Crystal; Symmetry; experiment; Functional; Magnetic moment [μB per atom]
ordered RbI1.5Br1.5; Pmn21, #31; -; r2SCAN+rVV10; 0.00
CsKTl2F6; Fm-3m, #225; -; r²SCAN; 0.00
CrHS2; I41md; -; PBE; 0.75
NaMnCrF6; P-31c, #163; NaMnCrF6 (phase not stated): saturation moment per atom = 0.67 μB (4.2 K); PBE; 0.89
V3Os3Be2; R32, #155; -; r²SCAN; 0.00
Ca3BN3; P4/mmm, #123; -; r²SCAN; 0.00
Sr2CoMoO6; R-3, #148; -; r2SCAN+rVV10; 0.00
Ta3Mo3BP2; P-62m, #189; -; r²SCAN; 0.00